First-principles data

| Compound | Symmetry | Case | observed | Method | Computed VBM–CBM gap [eV] |
|---|---|---|---|---|---|
| Mo-Pt-Ni compound MoPtNi2 | #25 | - | - | WC | 0.00 |
| ScSb3Se6 | #160 | - | - | r2SCAN0 | 1.39 |
| lithium gallium fluoride (LiGaF4) | #65 | - | - | TASK | 8.39 |
| sodium lithium calcium phosphide (Na2Li2CaP2) | #166 | under uniaxial strain of -2.4% in the [1-100] direction | - | RS-DDH | 1.96 |
| CdAl4P4Te | R3m | - | - | HSE12 | 1.09 |
| actinium copper fluoride (AcCuF6) | #12 | - | - | HISS | 4.92 |
| Sr-Ba-In compound Sr2BaIn | #99 | lattice fixed to that of Sr2BaAl | - | MS1 | 0.00 |
| YNi2GeP | #107 | - | - | WC | 0.00 |
| orthorhombic tridymite (SiO2) | C2221 | - | SiO2 (phase not stated): band gap = 9.0 eV (300 K) | AM05 | 5.77 |
| V3IrGeSi3 | #146 | - | - | HISS | 0.00 |
| InAl4P5 | Imm2 | +4.5% shear strain between [100] and [001] | - | LDA | 1.22 |
| BeHF | I212121 | -3% biaxial strain in the (100) plane | - | HSE06 | 8.15 |